DFT (r2SCAN) predicts that Ca2Ga3Al4Ge (P-4m2) has an occupation n_4s per Ge atom of 1.4, an occupied Ge 4s band center relative to the Fermi level of -8.62 eV, an occupation n_4p per Ge atom of 2.9 and an occupied Ge 4p band center relative to the Fermi level of -3.82 eV.
DFT (r2SCAN) predicts that ScZnGa2 (P4/mmm) has an occupation n_3d per Sc atom of 2.2, an occupied Sc 3d band center relative to the Fermi level of -1.97 eV, an occupation n_3d per Zn atom of 9.9, an occupied Zn 3d band center relative to the Fermi level of -7.57 eV, an occupation n_4s per Ga atom of 1.2 and an occupied Ga 4s band center relative to the Fermi level of -6.47 eV.
DFT (r2SCAN) gives SbP2O7 (P21/c) an occupation n_5s per Sb atom of 1.3, an occupied Sb 5s band centre relative to the VBM of -7.81 eV, an occupation n_5p per Sb atom of 1.2, an occupied Sb 5p band centre relative to the VBM of -8.01 eV, an occupation n_3p per P atom of 1.0 and an occupied P 3p band centre relative to the VBM of -7.44 eV.
DFT (r2SCAN) predicts that 2H-AgInO2 (P63/mmc) has an occupation n_2p per O atom of 5.0 and an occupied O 2p band centre relative to the VBM of -3.11 eV.
DFT (r2SCAN) gives La2NbRh3As4 (P-4m2) an occupation n_5d per La atom of 2.1, an occupied La 5d band center relative to the Fermi level of -2.80 eV, an occupation n_4f per La atom of 0.2, an occupied La 4f band center relative to the Fermi level of -1.85 eV, an occupation n_4d per Nb atom of 4.3 and an occupied Nb 4d band center relative to the Fermi level of -2.27 eV.
r²SCAN+rVV10 gives Fr3RhCl6 (C2/m) an occupation n_4d per Rh atom of 7.6, an occupied Rh 4d band centre relative to the VBM of -1.81 eV, an occupation n_3p per Cl atom of 5.6 and an occupied Cl 3p band centre relative to the VBM of -2.17 eV.
DFT (r2SCAN) predicts that Ca2NiRh3Sb4 (P-4m2) has an occupation n_5p per Sb atom of 3.6 and an occupied Sb 5p band center relative to the Fermi level of -3.81 eV.
DFT (r2SCAN) predicts that Mn2IrGa (P4/mmm) has an occupation n_3d per Mn atom of 5.6, an occupied Mn 3d band center relative to the Fermi level of -3.30 eV, an occupation n_5d per Ir atom of 8.2, an occupied Ir 5d band center relative to the Fermi level of -3.03 eV, an occupation n_4s per Ga atom of 1.3 and an occupied Ga 4s band center relative to the Fermi level of -7.64 eV.
DFT (r2SCAN) predicts that Cu4Au5Ge (P4/mmm) has an occupation n_4p per Ge atom of 2.6 and an occupied Ge 4p band center relative to the Fermi level of -4.05 eV.
DFT (r2SCAN) predicts that Ni3Pt2Ga2 (C2/m) has an occupation n_4p per Ga atom of 2.3 and an occupied Ga 4p band center relative to the Fermi level of -4.70 eV.
DFT (r2SCAN) gives Nb3Co3C (Fd-3m) an occupation n_4d per Nb atom of 4.2, an occupied Nb 4d band center relative to the Fermi level of -2.79 eV, an occupation n_3d per Co atom of 7.7, an occupied Co 3d band center relative to the Fermi level of -2.69 eV, an occupation n_2p per C atom of 3.2 and an occupied C 2p band center relative to the Fermi level of -4.45 eV.
DFT (r2SCAN) gives Y6AsN2S2 (C2/m) an occupation n_4d per Y atom of 1.8, an occupied Y 4d band center relative to the Fermi level of -2.93 eV, an occupation n_4s per As atom of 1.5, an occupied As 4s band center relative to the Fermi level of -11.26 eV, an occupation n_4p per As atom of 3.9 and an occupied As 4p band center relative to the Fermi level of -3.02 eV.
DFT (r2SCAN) gives MnPd6Sb2 (C2/m) an occupation n_3d per Mn atom of 5.5, an occupied Mn 3d band center relative to the Fermi level of -3.44 eV, an occupation n_4d per Pd atom of 9.4, an occupied Pd 4d band center relative to the Fermi level of -3.13 eV, an occupation n_5s per Sb atom of 1.6 and an occupied Sb 5s band center relative to the Fermi level of -10.42 eV.
r²SCAN+U gives RbCaNpCl6 (P-31c) an occupation n_4p per Rb atom of 6.0, an occupied Rb 4p band centre relative to the VBM of -10.24 eV, an occupation n_6d per Np atom of 1.6, an occupation n_5f per Np atom of 4.2, an occupied Np 5f band centre relative to the VBM of -0.21 eV and an occupation n_3p per Cl atom of 5.6.
DFT (r2SCAN) gives Ca2NbN3 (Cmce) an occupation n_4d per Nb atom of 3.1, an occupied Nb 4d band centre relative to the VBM of -3.09 eV, an occupation n_2p per N atom of 4.4 and an occupied N 2p band centre relative to the VBM of -1.97 eV.
DFT (r2SCAN) predicts that MoSi2-type Ti2Zn (I4/mmm) has an occupation n_3d per Ti atom of 3.0, an occupied Ti 3d band center relative to the Fermi level of -1.39 eV, an occupation n_3d per Zn atom of 9.9 and an occupied Zn 3d band center relative to the Fermi level of -7.32 eV.